Relaxed structures from a DFT study of C on As's site at the As core of the 90° Shockley partial in AlAs (F-43m)

They can include metastable forms and reference structures, such as a clean host or a free molecule. Learned potentials proposed many of the starting structures, and made any amorphous part.

The defect in the dipole's cell (Al288As287C, charge +1), relaxed in r2SCAN:
576
Lattice="19.6482 -19.728 0.0167 22.0094 19.728 -0.0284 0 0 16.0645" pbc="T T T"
Al 22.733 -16.018 0.018
As 15.682 -13.564 0.01
As 22.634 -13.559 0.01
Al 18.008 -12.738 0.01
As 10.989 -10.28 0.022
As 17.983 -10.272 0.005
Al 29.552 -6.183 0
Al 8.618 -6.132 0.016
As 8.535 -3.663 0.018
Al 3.813 -2.867 0.013
Al 1.106 0.416 0.016
As 35.475 2.825 0.007
As 21.192 2.874 -0.007
Al 23.53 3.709 -0.009
Al 37.799 3.7 -0.015
Al 16.678 3.758 -0.005
As 30.65 6.096 0.034
As 16.738 6.196 0.003
As 23.635 6.168 -0.002
Al 19.045 7.002 -0.002
Al 25.969 6.978 0.005
Al 32.986 6.954 0.002
As 26.002 9.446 0.001
As 19.061 9.452 0.004
Al 14.448 10.24 0.021
Al 21.365 10.28 -0.004
Al 28.33 10.271 0.012
As 21.321 12.74 -0.01
As 28.306 12.744 -0.005
Al 16.708 13.492 -0.011
Al 23.63 13.562 -0.012
As 23.513 16.023 -0.024
As 3.452 -0.418 0.079
Al 7.988 0.436 0.063
Al 30.633 3.607 0.087
As 14.42 12.678 0.064
Al 31.896 -3.055 0.196
Al 14.074 0.645 0.161
As 32.466 -0.638 0.731
Al 11.519 0.656 1.529
As 34.767 -0.622 1.745
As 12.258 -3.602 1.871
As 28.846 -0.487 1.933
Al 24.381 0.417 1.928
As 10.96 2.992 1.936
As 16.981 -16.849 2.013
Al 19.293 -16.018 2.021
As 19.176 -13.56 2.017
As 26.063 -13.517 1.995
Al 14.478 -12.773 2.02
Al 21.485 -12.735 2.017
As 14.479 -10.288 2.013
As 21.454 -10.277 2.011
As 28.333 -10.258 1.996
Al 16.816 -9.457 2.015
Al 30.645 -9.495 2.004
Al 9.827 -9.42 2.033
Al 23.76 -9.443 2.011
As 30.633 -7.069 2.008
As 16.864 -6.983 2.016
As 23.794 -6.989 2.006
As 9.84 -6.921 2.022
Al 19.207 -6.168 2.01
Al 26.108 -6.183 1.998
Al 12.191 -6.095 1.957
As 5.036 -3.673 2.028
As 19.354 -3.702 2.008
As 26.206 -3.724 1.995
Al 35.133 -3.054 2.007
Al 14.689 -2.851 1.979
Al 21.707 -2.869 1.989
Al 28.518 -2.95 1.968
As 15.192 -0.42 2.046
As 22.023 -0.415 1.979
Al 17.514 0.424 2.003
Al 39.323 0.426 1.97
As 4.231 2.87 2.004
As 17.753 2.876 2.003
As 24.694 2.868 1.989
Al 34.195 3.573 2.017
Al 20.071 3.708 2.003
Al 27.07 3.654 1.994
Al 6.483 3.77 1.973
Al 13.231 3.846 1.995
As 27.143 6.129 2.005
As 34.149 6.073 2.002
As 20.172 6.165 2.007
As 13.284 6.27 1.997
Al 29.488 6.943 2.046
Al 8.703 7.039 1.959
Al 15.602 7.008 2.012
Al 22.489 6.997 2.007
As 15.605 9.445 2.025
As 29.514 9.434 2.019
As 22.52 9.459 2.006
Al 17.903 10.263 2.01
Al 24.841 10.281 2.008
As 17.861 12.714 2.008
As 24.812 12.749 2
Al 20.152 13.55 1.998
Al 27.133 13.587 2.004
As 20.023 16.008 1.976
Al 22.315 16.846 1.98
As 22.001 19.303 1.991
Al 32.927 -6.304 2.12
Al 7.36 -2.798 2.058
Al 4.657 0.428 2.058
As 31.765 2.769 2.148
As 7.056 -0.342 2.182
As 32.875 -3.873 2.25
Al 31.078 0.393 2.465
As 11.816 -0.414 3.736
Al 11.182 -2.805 3.933
As 38.116 -0.427 3.919
Al 27.713 0.392 3.902
Al 35.731 0.408 3.881
As 20.449 -16.855 4.027
Al 22.746 -16.023 4.033
As 15.679 -13.573 4.023
As 22.631 -13.568 4.025
Al 18.005 -12.745 4.023
Al 24.924 -12.732 4.019
As 10.993 -10.286 4.035
As 17.983 -10.281 4.02
As 24.885 -10.284 4.018
Al 20.306 -9.457 4.019
Al 27.186 -9.479 4.01
Al 13.319 -9.42 4.015
As 20.351 -6.995 4.015
As 27.185 -7.046 4.016
As 13.345 -6.925 3.994
Al 29.5 -6.324 4.022
Al 22.671 -6.164 4.014
Al 15.705 -6.136 4.02
Al 8.681 -6.032 4.034
As 29.476 -3.908 4.013
As 36.272 -3.771 4.043
As 15.816 -3.659 4.024
As 22.803 -3.705 4.009
As 8.709 -3.507 4.039
Al 3.793 -2.875 4.026
Al 18.212 -2.868 4.016
Al 25.127 -2.884 4.007
As 3.477 -0.419 4.033
As 18.551 -0.416 4.046
As 25.403 -0.428 3.976
Al 1.14 0.42 4.006
Al 14.086 0.443 4.042
Al 20.915 0.417 4.011
As 28.216 2.821 4.033
As 14.322 2.9 3.975
As 21.201 2.87 4.008
As 35.452 2.852 4.007
As 7.558 3.015 4.007
Al 16.629 3.713 4.006
Al 23.542 3.7 4.002
Al 37.795 3.692 3.987
Al 9.836 3.829 3.978
As 16.717 6.163 4.018
As 23.647 6.166 4.009
As 9.85 6.26 3.963
Al 32.99 6.946 4.018
Al 19.026 6.984 4.013
Al 25.984 6.978 4.015
Al 12.146 7.051 4.008
As 19.049 9.438 4.016
As 12.142 9.478 4.016
As 26.023 9.457 4.012
Al 14.46 10.22 4.045
Al 21.354 10.272 4.013
Al 28.353 10.303 4.02
As 21.314 12.732 4.007
As 28.359 12.796 4.007
Al 16.717 13.503 4.029
Al 23.621 13.557 4.004
As 23.495 16.016 3.992
Al 18.87 16.847 3.983
Al 30.625 3.61 4.148
As 30.648 6.096 4.08
As 14.445 12.65 4.088
Al 31.694 -3.053 4.259
Al 8.041 0.621 4.284
As 31.189 -0.633 4.797
Al 10.366 0.65 5.384
As 28.884 -0.634 5.79
As 34.807 -0.485 5.926
Al 39.302 0.416 5.937
As 10.972 2.97 5.943
As 16.961 -16.857 6.025
Al 19.28 -16.028 6.033
As 19.167 -13.568 6.034
As 26.063 -13.515 6.043
Al 14.514 -12.734 6.032
Al 21.479 -12.744 6.034
As 14.496 -10.261 6.02
As 21.446 -10.285 6.03
As 28.335 -10.257 6.023
Al 23.752 -9.453 6.025
Al 30.643 -9.477 6.049
Al 9.828 -9.423 6.042
Al 16.83 -9.446 6.026
As 16.875 -6.978 6.018
As 23.781 -7.002 6.026
As 9.842 -6.924 6.038
Al 19.215 -6.166 6.023
Al 26.095 -6.212 6.034
Al 12.19 -6.09 6.02
As 26.17 -3.763 6.031
As 5.011 -3.704 6.025
As 19.363 -3.704 6.02
As 12.253 -3.592 6.02
Al 35.112 -2.95 6.039
Al 21.715 -2.872 6.032
Al 7.323 -2.823 6.034
As 22.027 -0.42 6.019
Al 24.362 0.426 6.008
As 4.224 2.875 6.034
As 17.736 2.87 6.016
As 24.678 2.876 6.02
Al 20.064 3.7 6.013
Al 27.043 3.669 6.032
Al 6.484 3.77 6.039
Al 13.243 3.786 5.97
As 27.135 6.141 6.033
As 13.279 6.225 6.011
As 20.168 6.159 6.019
As 34.197 6.151 6.025
Al 8.706 7.035 5.987
Al 15.592 6.995 6.028
Al 22.487 6.988 6.016
As 22.517 9.45 6.018
As 29.509 9.45 6.035
Al 17.904 10.249 6.027
Al 24.838 10.27 6.017
As 17.871 12.696 6.029
As 24.803 12.734 6.01
Al 20.155 13.555 6.014
Al 27.122 13.564 6.01
As 20.026 16.017 6.001
Al 22.319 16.853 6.001
As 22.014 19.314 5.977
As 30.634 -7.047 6.056
Al 32.937 -6.293 6.108
Al 28.484 -3.054 6.063
Al 14.666 -2.832 6.053
As 6.8 -0.412 6.141
As 15.007 -0.372 6.145
Al 4.506 0.419 6.085
Al 17.405 0.426 6.056
Al 34.274 3.684 6.052
Al 29.475 6.966 6.066
As 15.603 9.433 6.054
As 32.894 -3.857 6.194
As 31.943 2.823 6.173
Al 32.589 0.44 6.493
As 10.351 -0.389 7.703
Al 10.863 -2.816 7.947
Al 35.959 0.388 7.89
Al 9.87 3.811 7.949
As 20.438 -16.855 8.044
As 15.683 -13.564 8.044
As 22.635 -13.559 8.043
Al 18.009 -12.737 8.044
Al 24.919 -12.687 8.037
As 17.984 -10.271 8.039
As 24.9 -10.242 8.035
Al 20.309 -9.45 8.04
Al 13.325 -9.445 8.032
Al 27.206 -9.427 8.03
As 13.369 -6.966 8.009
As 20.352 -6.986 8.036
As 27.236 -6.983 8.046
Al 15.72 -6.163 8.029
Al 22.677 -6.157 8.039
Al 8.618 -6.132 8.048
As 36.245 -3.791 8.044
As 8.534 -3.663 8.05
As 15.855 -3.698 8.023
As 22.843 -3.694 8.046
Al 3.814 -2.867 8.045
Al 18.224 -2.88 8.026
As 18.571 -0.431 8.018
As 25.568 -0.426 7.96
As 38.268 -0.436 7.978
Al 27.974 0.35 7.966
Al 1.107 0.417 8.05
Al 20.902 0.423 8.012
As 28.25 2.81 8.023
As 35.476 2.825 8.043
As 7.635 2.895 8.023
As 21.191 2.874 8.023
As 14.351 3.041 8.017
Al 23.529 3.709 8.025
Al 37.8 3.7 8.02
Al 16.678 3.758 8.027
As 9.852 6.244 7.992
As 16.738 6.196 8.036
As 23.634 6.169 8.029
Al 12.147 7.043 8.023
Al 19.045 7.002 8.029
Al 25.969 6.978 8.036
Al 32.987 6.955 8.037
As 26.002 9.446 8.031
As 19.061 9.452 8.036
Al 21.365 10.281 8.027
Al 28.33 10.272 8.043
As 21.322 12.741 8.023
As 28.306 12.744 8.026
Al 16.71 13.492 8.032
Al 23.63 13.563 8.02
As 23.513 16.024 8.009
Al 18.861 16.825 8.016
Al 22.733 -16.018 8.05
As 10.989 -10.279 8.055
Al 29.555 -6.19 8.072
Al 25.193 -2.877 8.071
As 3.452 -0.418 8.113
Al 7.988 0.436 8.096
Al 30.636 3.611 8.138
As 30.65 6.099 8.071
As 12.134 9.479 8.05
Al 14.449 10.238 8.063
As 14.421 12.676 8.109
As 29.575 -3.735 8.161
Al 14.073 0.644 8.192
Al 31.901 -3.043 8.272
As 32.463 -0.623 8.777
Al 11.519 0.654 9.562
As 34.766 -0.621 9.779
As 12.256 -3.603 9.901
As 16.984 -16.847 10.047
As 26.068 -13.508 10.029
As 14.478 -10.288 10.046
As 21.459 -10.274 10.046
As 28.336 -10.243 10.034
Al 16.815 -9.458 10.048
Al 23.766 -9.437 10.049
As 16.861 -6.984 10.048
As 23.8 -6.986 10.044
Al 19.202 -6.168 10.043
Al 12.19 -6.095 9.989
As 19.341 -3.702 10.043
Al 14.686 -2.853 10.008
Al 21.689 -2.867 10.033
As 28.872 -0.597 10.016
As 22.019 -0.413 10.012
Al 17.511 0.424 10.033
Al 24.38 0.418 9.971
Al 39.325 0.428 10.006
As 4.234 2.874 10.036
As 17.752 2.875 10.034
As 24.691 2.871 10.023
As 10.96 2.991 9.97
Al 20.07 3.709 10.033
Al 27.066 3.663 10.037
Al 6.485 3.776 10.007
Al 13.233 3.841 10.031
As 27.14 6.137 10.04
As 34.149 6.072 10.035
As 20.173 6.165 10.038
As 13.289 6.264 10.04
Al 15.604 7.009 10.047
Al 22.488 6.999 10.037
Al 8.706 7.052 9.996
As 22.521 9.46 10.037
Al 17.906 10.261 10.045
Al 24.841 10.284 10.038
As 17.865 12.711 10.046
As 24.813 12.751 10.031
Al 20.154 13.549 10.033
Al 27.134 13.588 10.036
As 20.035 16.007 10.019
Al 22.323 16.848 10.016
As 22.004 19.305 10.026
Al 19.295 -16.016 10.054
As 19.179 -13.558 10.051
Al 14.477 -12.774 10.053
Al 21.489 -12.732 10.051
Al 9.826 -9.419 10.066
Al 30.628 -9.425 10.074
As 30.593 -6.99 10.123
As 9.84 -6.921 10.054
Al 32.904 -6.285 10.148
Al 26.111 -6.167 10.066
As 5.038 -3.672 10.059
As 26.301 -3.721 10.079
Al 35.088 -3.054 10.075
Al 7.361 -2.797 10.09
As 15.19 -0.422 10.075
Al 4.659 0.431 10.091
Al 34.191 3.571 10.054
Al 29.486 6.947 10.081
As 15.609 9.444 10.063
As 29.513 9.437 10.052
As 7.057 -0.341 10.215
As 31.766 2.759 10.188
As 32.82 -3.861 10.341
Al 28.696 -3.133 10.421
Al 31.062 0.38 10.529
As 11.817 -0.415 11.769
Al 27.722 0.386 11.921
Al 35.727 0.408 11.913
Al 13.317 -9.422 12.047
Al 27.224 -9.406 12.044
As 20.346 -6.996 12.047
As 27.275 -6.964 12.05
As 13.342 -6.926 12.027
Al 22.666 -6.164 12.046
As 22.795 -3.705 12.04
Al 18.197 -2.866 12.047
Al 25.127 -2.904 12.036
Al 11.182 -2.806 11.966
As 25.403 -0.437 12.005
As 38.114 -0.425 11.952
Al 1.144 0.426 12.039
Al 20.908 0.421 12.041
As 14.326 2.893 12.007
As 21.197 2.874 12.039
As 35.455 2.852 12.039
As 7.56 3.018 12.039
Al 16.631 3.711 12.038
Al 23.537 3.705 12.033
Al 37.795 3.693 12.019
Al 9.838 3.833 12.01
As 23.644 6.17 12.041
As 9.852 6.264 11.996
Al 19.029 6.983 12.045
Al 25.979 6.989 12.045
Al 12.145 7.063 12.041
As 19.054 9.436 12.048
As 12.142 9.49 12.049
As 26.022 9.464 12.043
Al 21.357 10.271 12.045
As 21.317 12.731 12.04
As 28.359 12.798 12.04
Al 23.624 13.557 12.037
As 23.503 16.017 12.026
Al 18.867 16.849 12.015
As 20.457 -16.848 12.06
Al 22.754 -16.011 12.065
As 15.679 -13.573 12.055
As 22.646 -13.553 12.058
Al 18.006 -12.744 12.056
Al 24.939 -12.703 12.052
As 10.991 -10.287 12.067
As 17.982 -10.281 12.052
As 24.92 -10.248 12.05
Al 20.306 -9.457 12.051
Al 15.701 -6.137 12.052
Al 8.682 -6.031 12.067
Al 29.499 -5.864 12.058
C 29.516 -3.88 12.074
As 36.271 -3.774 12.076
As 15.806 -3.66 12.056
As 8.71 -3.507 12.072
Al 3.798 -2.873 12.059
As 3.479 -0.416 12.066
As 18.545 -0.416 12.077
Al 14.088 0.437 12.074
As 28.212 2.821 12.063
As 30.646 6.096 12.112
As 16.721 6.161 12.051
Al 32.988 6.945 12.05
Al 14.459 10.235 12.077
Al 28.353 10.307 12.053
As 14.432 12.661 12.118
Al 16.706 13.499 12.061
Al 30.62 3.608 12.178
Al 31.347 -3.205 12.265
Al 8.041 0.623 12.316
As 31.157 -0.704 12.825
Al 10.367 0.65 13.416
Al 28.619 -3.195 13.698
As 28.856 -0.705 13.782
Al 30.626 -9.408 14.046
As 16.87 -6.98 14.05
As 30.599 -6.97 14.013
Al 26.094 -6.2 14.033
As 26.248 -3.763 14.016
As 19.347 -3.705 14.047
Al 35.054 -2.954 14.032
Al 21.694 -2.87 14.048
As 34.798 -0.485 13.954
As 22.019 -0.418 14.046
Al 24.353 0.429 14.022
Al 39.301 0.416 13.968
As 24.673 2.88 14.047
As 10.974 2.969 13.973
Al 20.063 3.7 14.047
Al 27.035 3.686 14.047
Al 13.245 3.781 13.998
As 13.285 6.219 14.032
Al 8.71 7.048 14.015
Al 22.487 6.989 14.05
As 24.804 12.736 14.044
Al 20.155 13.554 14.044
Al 27.123 13.565 14.043
As 20.032 16.017 14.026
Al 22.323 16.855 14.031
As 22.014 19.315 14.008
As 16.963 -16.856 14.057
Al 19.282 -16.027 14.064
As 19.17 -13.567 14.065
As 26.067 -13.507 14.074
Al 14.51 -12.738 14.064
Al 21.482 -12.741 14.064
As 14.493 -10.264 14.052
As 21.451 -10.283 14.06
As 28.339 -10.243 14.05
Al 9.828 -9.422 14.074
Al 16.827 -9.448 14.058
Al 23.757 -9.449 14.052
As 23.783 -7 14.053
As 9.841 -6.924 14.071
Al 32.914 -6.273 14.141
Al 19.209 -6.167 14.054
Al 12.189 -6.091 14.053
As 32.822 -3.841 14.147
As 5.013 -3.704 14.059
As 12.251 -3.593 14.054
Al 7.325 -2.822 14.067
Al 14.664 -2.833 14.088
Al 4.508 0.422 14.117
Al 17.404 0.425 14.09
As 4.227 2.88 14.066
As 17.736 2.869 14.05
Al 34.266 3.674 14.08
Al 6.486 3.777 14.07
As 34.193 6.144 14.057
As 20.169 6.159 14.053
As 27.131 6.154 14.06
Al 15.594 6.996 14.057
Al 29.474 6.968 14.096
As 15.605 9.435 14.081
As 22.518 9.45 14.052
As 29.509 9.452 14.067
Al 17.907 10.247 14.058
Al 24.838 10.271 14.051
As 17.873 12.694 14.056
As 6.801 -0.411 14.173
As 15.007 -0.374 14.179
As 31.938 2.8 14.194
Al 32.563 0.403 14.495
As 10.351 -0.389 15.735
Al 27.949 0.366 15.91
Al 35.952 0.388 15.915
As 13.369 -6.966 16.042
As 36.237 -3.791 16.027
As 22.836 -3.695 16.044
As 29.573 -3.725 15.98
Al 25.183 -2.877 16.017
Al 10.863 -2.815 15.981
As 25.553 -0.424 15.976
As 38.263 -0.436 16.007
Al 20.902 0.422 16.043
As 28.244 2.82 16.024
As 14.352 3.041 16.049
Al 9.87 3.811 15.978
As 9.852 6.243 16.017
Al 12.148 7.041 16.032
As 12.135 9.478 16.029
Al 18.853 16.825 16.029
As 20.439 -16.855 16.076
Al 24.919 -12.687 16.068
As 24.9 -10.242 16.065
Al 20.308 -9.451 16.068
Al 13.324 -9.446 16.064
Al 27.207 -9.428 16.057
As 20.35 -6.987 16.065
As 27.236 -6.983 16.056
Al 15.72 -6.164 16.063
Al 22.675 -6.158 16.06
As 15.855 -3.698 16.058
Al 18.224 -2.88 16.061
As 18.572 -0.432 16.053
As 7.635 2.895 16.053
